Calculated properties

gaseous Rh(C5Me5)(cod), name: (1,5-cyclooctadiene)(pentamethylcyclopentadienyl)rhodium | binary-encounter-Bethe (BEB) theory on Hartree-Fock orbitals with an ωB97M-V threshold (remark: not checked against measurements; Hartree-Fock's electronic state may differ from DFT's) | peak total electron-impact ionization cross section: 48.7 Å² | electron energy at the peak of the ionization cross section: 75 eV
gaseous imidazole | binary-encounter-Bethe (BEB) theory on Hartree-Fock orbitals with an ωB97M-V threshold | peak total electron-impact ionization cross section: 9.80 Å²